Simulation summary

Compound & Symmetry & System & Theory & Remark & Result \\
\hline
aqueous-phase Ge–Ge cleavage reaction of Ge(OH)$_2$F-GeH$_3$ (a cluster model for Ge) with F⁻ & - & associative attack at 1 molar etchant, with 3 more water molecules included explicitly & PBE0-D3(BJ)/SMD//B3LYP-D4 & this method missed its lab check & Gibbs energy of the reactant complex relative to the separated reactants (25 °C) 11.8 kJ/mol; Gibbs energy of the first transition state relative to the separated reactants (Ge-O forms and H transfer, 25 °C) 103.9 kJ/mol; Gibbs energy of the first intermediate relative to the separated reactants (adduct, 25 °C) 37.0 kJ/mol; Gibbs energy of the second transition state relative to the separated reactants (Ge-F forms, 25 °C) 114.9 kJ/mol; Gibbs energy of the second intermediate relative to the separated reactants (adduct, 25 °C) 67.5 kJ/mol; Gibbs energy of the third transition state relative to the separated reactants (Ge-Ge breaks, 25 °C) 145.6 kJ/mol \\
dissociation of adsorbed Ni(CH$_3$N(CH$_3$)CH$_2$CHN(CH$_3$)CH$_3$)Cl$_2$ into adsorbed NiCl$_2$ and adsorbed CH$_3$N(CH$_3$)CH$_2$CHN(CH$_3$)CH$_3$ on Ni(111) & - & - & RPBE//rev-vdW-DF2 & this method puts whole depositions too far uphill & reaction energy (each species adsorbed separately) 0.14 eV \\
GaSb (F-43m) with Be on 6.25% of the Ga sites (1.1×10²¹ cm⁻³) & - & periodic array of neutral dopants, at the undoped r2SCAN+rVV10 lattice, no spin-orbit coupling & DFT-r2SCAN & the same calculation in HSE06 missed its lab check & calculated change in the band gap on doping (between the host-like band edges) 0.085 eV \\
non-crystalline Al$_3$O$_3$N & - & reaction Al-N + H2 → Al-H + H-N of one molecule with one Al-N bond, at a representative 1.97 Å Al–N bond, with the attacked Al coordinated by 3 O and 2 N, and the leaving N by 4 Al at 88°, 98° and 124° to that bond & r2SCAN+rVV10 & this method missed its lab check on reaction energies; a learned potential made the glass; other bonds change too; the search is unsure in glasses with a metal & free energy of reaction (each gas at 1 bar, 25 °C) 2.66 eV; free energy of reaction (each gas at 1 bar, 400 °C) 3.16 eV; free energy of reaction (each gas at 1 bar, 900 °C) 3.85 eV \\
Si_db + O (site back-bonded to three Si) near the interface of a HfSiO$_4$ film on a Si(001) substrate & - & distance from interface 2 0.6 Å, within Si, underside (001) face adjoining HfSiO$_4$ & DFT-HSE06 & one site in one model; the site was built around H, so may be tight; a lower structure may be missing; the passivant also bonds to other atoms; includes a wider rearrangement of the stack; not checked against measurements & binding energy (positive if bound) relative to a free O atom (charge -1 before and after) 5.77 eV; binding energy (positive if bound) relative to a free O atom (Fermi level at the VBM of Si) 4.83 eV; binding energy (positive if bound) relative to a free O atom (Fermi level at mid-gap of Si) 5.48 eV; binding energy (positive if bound) relative to a free O atom (Fermi level at the CBM of Si) 5.77 eV \\
gaseous Mo(C4H6)(CO)2 & - & name: (butadiene)dicarbonylmolybdenum & CCSD(T)//ωB97X-D3(BJ) & not checked against measurements; a ground state's spin is unsure & adiabatic ionization energy 7.17 eV \\
amorphous In-Ga oxide (In:Ga = 3:1) & - & O atom (bonded to 4 In; 3.91 Å from the defect) at interstitial H (charge +1; as a hydroxyl; nearest metals Ga at 2.2 Å, In at 2.6 Å, In at 3.0 Å, Ga at 3.1 Å and In at 3.2 Å) & DFT-r2SCAN & such values missed their lab check; a learned potential made the glass & quadrupole coupling C_Q of ¹⁷O -3.06 MHz; field-gradient asymmetry η 0.35 \\
monoclinic HfO$_2$ & #14 & defect pair of a substitutional aluminum impurity at the hafnium site and a substitutional sulfur impurity at the oxygen site, ground-state configuration in each charge state & DFT-r2SCAN & its two charges lie on unlike sites or axes; not checked against measurements & transition level above valence band (+3/-1) 1.58 eV; pressure coefficient of the transition level's height above the valence band (+3/-1) 17 meV/GPa; pressure coefficient of the transition level's depth below the conduction band (+3/-1) -12 meV/GPa \\
(110) ZnF$_2$ & - & ligand transfer F* + SiHCl(CH3)2 → Cl* + SiHF(CH3)2, which hands Cl to a top Zn atom (originally bonded to 5 F), 1.65 nm² slab cell & ωB97M-V//r2SCAN+rVV10 & not checked against measurements & energy of the most strongly bound state found (relative to the separated reactants) -1.76 eV; reaction energy (from the most strongly bound state found to the separated products) 1.10 eV \\
the reaction CF3C(O)CHC(CF2)OH* → CF2C(O)CHC(CF3)O* + H* on Al/Cu-terminated η2-CuAl(001) (axes b < c < a) & - & - & RPBE//rev-vdW-DF2 & not checked against measurements & reaction energy (each species adsorbed separately) -1.06 eV \\
dissociation of adsorbed CH$_3$CCHC into adsorbed CH$_2$CCHC and H on Rh(100) & - & - & harmonic transition-state theory on optB88-vdW//rev-vdW-DF2 & the same calculation in rev-vdW-DF2 missed its lab check on barriers & log10 of the forward rate constant in s⁻¹ (200 °C) 6.5; log10 of the forward rate constant in s⁻¹ (300 °C) 7.6; log10 of the forward rate constant in s⁻¹ (400 °C) 8.3; log10 of the backward rate constant in s⁻¹ (300 °C, per site at unit coverages) 6.0 \\
monoclinic ZnGaInO$_4$ & #10 & defect pair of a substitutional hafnium impurity at the indium site and an interstitial fluorine atom, cation-ordered structure, In site coordinated by 6 O, average distance 2.19 Å, total magnetic moment 0 μB for q = +2 and 1 μB for q = +1 & HISS & the same atoms are lower as another defect; a lower electronic state was found; such values missed their lab check & relaxation energy (charge +2, from the geometry of charge +1) 2.48 eV; Huang Rhys factor (charge +2, from the geometry of charge +1) 49; effective phonon energy (charge +2, along the +2/+1 configuration coordinate) 49 meV; effective phonon energy (charge +1, along the +2/+1 configuration coordinate) 34 meV \\
InAlP2 (P-4m2) with Si on 12.5% of the In sites (1.4×10²¹ cm⁻³) & - & ordered alloy, periodic array of neutral dopants, at the undoped r2SCAN lattice, no spin-orbit coupling & LAK on r2SCAN geometries & the same calculation in HSE06 missed its lab check; the Fermi level is uncertain; the sampled k-points may miss some valleys & Fermi level above the valence band edge 2.572 eV \\
anatase TiO$_2$(101) fluorinated to 5.2 terminal and 5.2 bridging F per nm² & - & Cl atom (bonded to Hf; one of 4 alike) of intact adsorbed HfCl4, adsorbed at a surface density of 0.86 × 10¹⁴ per cm² & HSE06 ΔSCF on r2SCAN+rVV10 geometries & its lab check passed, but had no case like this & core-level Cl 2p3/2 binding energy (from the vacuum level of the adsorbate-free surface, calibrated to one measured line) 204.51 eV \\
amorphous indium zinc oxide with an atomic In:Zn ratio of 1:2 & - & O atom (bonded to 3 In and 2 Zn; 2.69 Å from the defect) at an O vacancy holding one H (charge +1; as H on metal; the missing O was bonded to 2 In and 2 Zn; nearest metals Zn at 1.9 Å, In at 2.0 Å, Zn at 2.3 Å, In at 2.4 Å and Zn at 3.3 Å) & LAK on r2SCAN geometries & such values missed their lab check; a learned potential made the glass & quadrupole coupling C_Q of ¹⁷O 2.08 MHz \\
interstitial La in amorphous Al$_3$O$_3$N & - & mean over the most stable site of each cell & r2SCAN+rVV10 on r2SCAN geometries & not checked against measurements; a learned potential made the glass & transition level above valence band (+3/+1) 2.53 eV \\
otherwise H-covered Si(001)-2×1 & - & band of the Ge-H stretch of GeH bonded to three Si (one mode per cell) at the reacting site before the step Br* + H* → HBr(g) (at neighbouring atoms of two dimers in one row (Ge-Br and Ge-H)), 2.4 nm² cell & r2SCAN+rVV10 & not checked against measurements & infrared intensity (per cell, field normal to the surface) 18 km/mol \\
wurtzite AlN alloyed with Mg and Hf at 8.33% and 8.33% of the cation sites, respectively & - & biaxially strained (-1%) (0001) film, single Al$_{40}$Mg$_4$Hf$_4$N$_{48}$ SQS, coherent polarization reversal through the layered hexagonal phase & DFT (LDA) & the same calculation in r2SCAN+rVV10 missed its lab check; real films switch at far lower fields & intrinsic coercive field from the path's steepest slope (forward) 32.5 MV/cm; intrinsic coercive field from the path's steepest slope (backward) 31.4 MV/cm \\
interstitial H near the interface of SiO2 on relaxed Si0.75Ge0.25(001) & - & 5.8 Å into the amorphous SiO2 from interface 2, bonded to 1 O at charge +1, bonded to 1 Si at charge -1, Fermi level at the VBM of Si0.75Ge0.25, against H2 molecules & DFT-r2SCAN & one site in one model; not checked against measurements & formation energy (charge 0) 2.33 eV \\
Ga vacancy near the Al$_2$O$_3$/In$_{0.5}$Ga$_{0.5}$As(001) (As-terminated) interface & - & 2.4 Å into In$_{0.5}$Ga$_{0.5}$As from interface 2, lower As-terminated (001) In$_{0.5}$Ga$_{0.5}$As against Al$_2$O$_3$, site bonded to 4 As & DFT-HSE06 & one site in one model; the defect moves or rebonds away from this site & net spin moment (charge state +2) 1 μB; shortest distance across the vacancy, As-As (charge state +2) 2.42 Å; largest Hirshfeld spin of one atom, on As (charge state +2) 0.47 μB \\
a-InGaZnO (In:Ga:Zn = 1:1:2) & - & O atom (bonded to 1 In, 1 Ga and 1 Zn; 2.91 Å from the defect) at interstitial H (charge -1; as H on metal; nearest metals Zn at 1.7 Å, In at 2.0 Å, In at 2.8 Å, Zn at 3.1 Å and Ga at 3.4 Å) & HSE06 on r2SCAN geometries & such values missed their lab check; a learned potential made the glass; usually not the lowest form at this charge & quadrupole coupling C_Q of ¹⁷O 4.67 MHz \\
cubic Au & #225 & $\mathrm{v_{Au}}$ migration, self-diffusion & PBEsol on r2SCAN geometries & not checked against measurements & migration barrier (in all three dimensions) 0.69 eV \\
zinc-blende CdTe & - & substitutional ruthenium impurity at the cadmium site, spin magnetic moments of 1 and 2 μB in charge states +1 and 0, respectively, metastable in charge state 0 & DFT-r2SCAN & such energies were too low in their lab check & vertical emission energy if radiative (electron capture at charge +1) 0.43 eV; vertical photoionization energy (electron release from charge 0) 0.89 eV; vertical emission energy if radiative (hole capture at charge 0) 0.29 eV; vertical photoionization energy (hole release from charge +1) 0.74 eV \\
Ti diffusion along the symmetrical [1$\bar{1}$0] tilt boundary (Σ = 3, (112) boundary plane) in face-centred cubic Al & - & - & RPBE & the same calculation in r2SCAN missed its lab check & segregation energy from its most stable site in bulk Al (negative if bound) -0.09 eV \\